DFT results

According to rev-vdW-DF2, 1L-PtS2 on polar 1L-Ga2Te3 (α-In2Se3 type) ((toward PtS2) minus (away from PtS2) polarization, 2×2 on √3×√3 rotated by 30°, polar layer strained to fit) (remark: not checked against measurements; rough, as the gap is nearly or fully closed) has an electrostatic potential step change, top minus bottom vacuum of 1.316 V and a variation of the average electric potential at the PtS2 atomic positions, measured from the corresponding polar-layer average of 0.594 V.

At the HSE06-D3(BJ) on r²SCAN+rVV10 geometries level, monolayer WSe2 on a polar monolayer of α-In2Se3-type Ga2Se3 (2×2 on √3×√3 cells, rotated by 30°, the polar layer strained to fit, as the polar layer's dipole switches from away from WSe2 to toward it) (remark: not checked against measurements) shows an electrostatic potential step change, top minus bottom vacuum of 2.502 V.